At the HSEsol level, Sr2Rh3Sb4 (Fmmm) shows an electronic DOS in a window of about ±0.2 eV centered on the Fermi energy of 0.503 states/eV per atom.

At the BLYP level, tetragonal CeRu2P2 (I4/mmm) shows an electronic DOS in a window of about ±0.2 eV centered on the Fermi energy of 1.039 states/eV per atom.

At the HSE06 level, CoPt (P-3m1) shows an electronic DOS in a window of about ±0.2 eV centered on the Fermi energy of 0.380 states/eV per atom, a spin polarisation near the Fermi level of -17.81 % and a maximum local spin moment of 2.287 μ_B. In the lab, CoPt (CuAuI type, P4/mmm) shows an ordered moment of 1.6 μB (for Co, atomically ordered).

At the SOGGA level, rhombohedral Ti2GaC (R3m) shows an electronic DOS in a window of about ±0.2 eV centered on the Fermi energy of 0.326 states/eV per atom and a mean Fermi speed of 4.443 10⁵ m/s.